Calculated properties

Sc6InAl5 (C2/m), cadmium incorporated on the aluminum sublattice (CdAl) (site 3 of 3), 1 in every 10 substituted by PBEsol -> electronic DOS in a window of about ±0.4 eV centered on the Fermi energy 0.558 states/eV per atom
Y25Sb5Se18Cl2 (P1), intermediate pair configuration by PBEsol -> electronic DOS in a window of about ±0.4 eV centered on the Fermi energy 0.488 states/eV per atom
NbWSe3Te (P3m1), antimony incorporated on the tellurium sublattice (SbTe) (site 2 of 2), 1 in every 6 substituted by HSE12 -> electronic DOS in a window of about ±0.4 eV centered on the Fermi energy 0.441 states/eV per atom
tetragonal Pt3Al (P4/mbm), vanadium incorporated on the platinum sublattice (site 1 of 3), 1 in every 24 substituted by PBEsol (remark: doubtful: the cell's symmetry or starting geometry may have kept it from a lower structure) -> electronic DOS in a window of about ±0.4 eV centered on the Fermi energy 0.561 states/eV per atom, electron spin polarization in an energy window around EF 13.15 %, net spin magnetic moment per cell 0.673 Bohr magnetons, max. atomic spin moment ms 0.803 Bohr magnetons
Sc2Ni4GaGe3 (P-4m2), zinc incorporated on the gallium sublattice (ZnGa), 1 in every 4 substituted by r²SCAN -> electronic DOS in a window of about ±0.4 eV centered on the Fermi energy 0.592 states/eV per atom
VPdNi4 (F-43m), neutral vanadium vacancy (Vac_V), calculated in a cell of 24 atoms by r2SCAN+SOC -> electronic DOS in a window of about ±0.4 eV centered on the Fermi energy 1.208 states/eV per atom
In3BiTe4 (I4/mmm), neutral In-on-Te antisite (next to 2 Bi and 4 In), 32-atom cell by PBEsol -> electronic DOS in a window of about ±0.4 eV centered on the Fermi energy 0.422 states/eV per atom
La8AsSe4S3 (R-3m), yttrium incorporated on the lanthanum sublattice (YLa) (next to 3 S and 3 Se), 1 in every 16 substituted by LDA -> electronic DOS in a window of about ±0.4 eV centered on the Fermi energy 0.531 states/eV per atom